At the PBEsol on r2SCAN+rVV10 geometries level, a shorted capacitor of wurtzite Al0.75Sc0.25N (0001) between Cu(111) electrodes (8 cation planes thick, ordered alloy with zigzag chains of the rarer cation, fcc Cu strained to fit the film, abrupt single-domain model) (remark: the same calculation in r2SCAN+rVV10 missed its lab check; includes any change in the interface's bonding) shows a change in electron Schottky barrier height on polarization reversal (P away from minus toward the electrode) of -0.06 eV.

At the RPBE on r2SCAN+rVV10 geometries level, a shorted KNbO₃-based FeCAP (P4mm phase, (001) orientation) with V(001) electrodes (17 cation planes with NbO₂ outermost, V in the bcc structure strained to the film's in-plane cell, sharp-interface monodomain model) (remark: the same calculation in r2SCAN+rVV10 missed its lab check; the electrode is strained by up to 5.8%; sensitive to spin; carriers spilled into the film in r2SCAN+rVV10, so barriers and fields reflect a pinned band edge, not the interface; includes any change in the interface's bonding) shows a change in electron Schottky barrier height on polarization reversal (P away from minus toward the electrode) of 0.70 eV.